Calculated properties

crystal & space group & system & theory & DMFT band gap in the paramagnetic phase [eV] & largest long-lived local moment of the paramagnet along a single axis from dynamical mean-field theory [μ_B] & highest DMFT-calculated instantaneous local moment along the quantization axis [μ_B] \\
\hline
RbMnS2 & C2/c & kelvin: 600 & PBEsol+DMFT at 600 K, paramagnetic & 0.0 & 3.8 & 3.99 \\